surface reaction CH$_2$C(C)O_ads → CHC(C)O_ads + H_ads on single-crystal Rh(211) by r2SCAN+rVV10//rev-vdW-DF2 (remark: the same calculation in rev-vdW-DF2 missed its lab check; the slab's lower magnetic state isn't used) → activation energy from the adsorbed reactant 0.82 eV
the reaction CO* → C* + O* on Si-terminated C54-TiSi2(111) precovered with 13.2 Si per nm², 1.36 nm² cell by rev-vdW-DF2 (remark: this method missed its lab check on clean surfaces' barriers; the surface itself rearranges; the search may have missed a lower arrangement of the layer) → activation energy from the adsorbed reactant 0.44 eV, reverse barrier height, E$_b$,rev, from products at infinite separation on the surface 1.79 eV, TS energy vs. gas-phase reactant -0.43 eV
Al(C$_2$H$_5$)$_2$Cl(ads) → Al(C$_2$H$_5$)Cl(ads) + C$_2$H$_5$(ads) on mixed-terminated (Al/Rh) RhAl(110) by RPBE//rev-vdW-DF2 → activation energy from the adsorbed reactant 0.38 eV, TS energy vs. gas-phase reactant -0.07 eV
reaction Ru(cymene)(tmm)* → Ru(cymene)* + tmm* on Ru(0001), cymene: p-cymene, tmm: trimethylenemethane by RPBE//rev-vdW-DF2 (remark: the path may rise further; only an estimate, as no saddle converged; the reactant is unbound in this method, so this means little) → activation energy from the adsorbed reactant 1.08 eV